First-principles data

compound & system & method & remark & result \\
\hline
free-standing (001) slab of polar orthorhombic (Pca21) ZrO$_{2}$ with 6 cation layers & polar along c, 2 O removed from each face per 27 Å² cell and 2 F added per O removed, polarity labels refer to the as-cut slab & PBEsol on r2SCAN+rVV10 geometries & not checked against measurements; the film left that phase as it relaxed, and what it became depends on the search; rough, as the bare film leaves this phase & reaction energy ΔE$_{r}$ of the pristine film with HF, releasing H$_{2}$O, per O replaced by 2 F (negative if favourable) -2.463 eV \\
I⁻ production by DEA to gas-phase CF$_{3}$I with CF$_{3}$ as the neutral fragment & - & CCSD(T)//ωB97X-D3(BJ) & not checked against measurements & thermochemical reaction threshold ΔE(0 K) -0.70 eV \\
MoCl5 adsorbed on dried amorphous SiO2, with strained, exposed Si and 1.4 free OH per nm² & coverage 0.69 per nm², intact & RPBE-D3//r2SCAN+rVV10 & the same calculation in r2SCAN+rVV10 missed its lab check; one small patch, and a learned potential made the glass; the surface is metastable, as it has a lower form; at best metastable, as a reacted form is lower in r2SCAN+rVV10 & adsorbate binding energy E$_{b}$ (more negative = stronger binding) -0.67 eV \\
surface reaction CH$_{3}$* + O* ⟶ CH$_{2}$* + OH* on the Ir(111) slab & - & optB88-vdW//rev-vdW-DF2 & not checked against measurements & ΔE$_{r}$ (each adsorbed species calculated separately) 0.25 eV \\
m-phase Hf$_{0.5}$Zr$_{0.5}$O$_{2}$ (P21/c), uncompensated V_O site fraction 1.56% & zero stress, one Hf$_{16}$Zr$_{16}$O$_{63}$ special quasirandom structure (SQS) & r2SCAN+rVV10 & not checked against measurements & shortest pseudocubic lattice parameter 5.105 Å; intermediate pseudo-cubic cell parameter 5.212 Å; longest pseudocubic lattice constant 5.260 Å \\
dissociation of Al(CH$_{3}$CH(CH$_{2}$)CH$_{3}$)2F* into Al(CH$_{3}$CH(CH$_{2}$)CH$_{3}$)2* and F* on Al/Co-terminated CoAl(110) & - & rev-vdW-DF2 & this method puts whole depositions too far uphill & ΔE$_{r}$ (each adsorbed species calculated separately) 0.50 eV \\
reaction Si(NH$_{2}$)$_{3}$(N(CH$_{3}$)$_{2}$) + H$_{2}$O = CH$_{3}$(NHCH$_{3}$) + Si(OH)(NH$_{2}$)$_{3}$ (aqueous, as written) & in pure water, 1 M undissociated molecules, continuum solvation only & LC-ωPBE-D3(BJ)/SMD//B3LYP-D4 & checked against only a few measurements & ΔG of reaction (25 °C) -64.7 kJ/mol \\
gaseous IF & name: iodine monofluoride & ωB97M-V//ωB97X-D3(BJ) & not checked against measurements & vertical IP 10.43 eV; adiabatic ionisation energy 10.39 eV; vertical electron affinity 1.19 eV; adiabatic electron affinity (AEA) 2.14 eV; anion vertical detachment energy 3.24 eV \\
decomposition of adsorbed CC(C)NH$_{2}$ to adsorbed CCNH$_{2}$ and adsorbed atomic carbon on the Co(0001) surface & - & rev-vdW-DF2 & - & C–C distance at the transition state (breaking bond) 1.99 Å; ν$_{imag}$ of the transition state (magnitude, slab frozen) 364 cm-1; Q$_{ads}$^TS (Bader, net) -0.97 e; ZPE correction to E$_{a}$,fwd -0.07 eV \\
reaction Mo((CH3)3CNH)N* → Mo((CH3)3CN)N* + H* on Mo/N-terminated β-Mo2N(001) & - & rev-vdW-DF2 & this method puts whole depositions too far uphill; the program warned about an electronic state & ΔE$_{r}$ (each adsorbed species calculated separately) -0.17 eV \\
gas-phase dissociative electron attachment e⁻ + ZnMe(NSi2H6) → Zn(NSi2H6) + CH3⁻ & - & PBE0-D3(BJ)//ωB97X-D3(BJ) & not checked against measurements & thermochemical reaction threshold ΔE(0 K) 3.23 eV \\
N on Si's site near the interface of SiO2 on Si(001) & 2.8 Å on the silicon side of interface no. 1 & r2SCAN & one site in one model; one charge is only metastable; includes a wider rearrangement of the stack; the same calculation in HSE06 missed its lab check & (+1/0) charge transition level above the Si VBM -0.10 eV \\
bulk SiGe (F-43m) in which 3.7% of the silicon sites are occupied by gallium (impurity density 8.7×10²⁰ cm⁻³) & neutral dopants arranged periodically in an ordered alloy, fixed undoped r2SCAN cell, without spin-orbit interaction & TASK on r2SCAN geometries & not checked against measurements & E$_{V}$(doped) − E$_{V}$(undoped) with the host cores aligned 0.157 eV; spectral weight retained by the valence band edge 94 %; Ga character at the top of the valence band 4.6 %; energy shift of the bottom of the conduction band on doping, with the cores of the host atoms lined up 0.071 eV; spectral weight retained by the conduction band edge 98 %; gallium character of the conduction band edge 1.2 % \\
β-Si$_{3}$N$_{4}$ (0001) facet functionalized with NH$_{2}$ at 6.0/nm² and NH at 6.0/nm² & N atom (in C10H24N3W; bonded to C and W; one of 2 alike) of the adsorbed product of the step N-H* + W(NtBu)2(NMe2)2 → N-W(NtBu)2(NMe2)* + HNMe2, adsorbate coverage of 0.67 per nm² & r2SCAN+rVV10 & the product may have lower forms & N–C bond length 1.45 Å; N–W bond length 1.78 Å; z − z(top heavy atom of the adsorbate-free surface) 2.4 Å \\
bare Ru(0001) & reaction Ti(NMe2)4 → C8H23N4Ti* + H* (by C-H scission; Ti(NMe2)4 = tetrakis(dimethylamido)titanium), 1.01 nm² cell & r2SCAN+rVV10 & this method missed its lab check on barriers; crowded by its periodic images & energy barrier with respect to the adsorbed state 0.39 eV; transition-state energy referenced to the reactants at infinite separation -3.35 eV \\
Mo(110) surface with a 1/2 ML (2×1) oxygen overlayer in threefold sites & O atom (bonded to C, and to Mo of the surface) of intact adsorbed CO2, adsorbate coverage of 0.89 per nm² & RPBE ΔSCF on r2SCAN+rVV10 geometries & not checked against measurements & O 1s XPS chemical shift referenced to O bonded to C in the free CO$_{2}$ molecule after addition of the adsorbate-free surface's work function -5.81 eV \\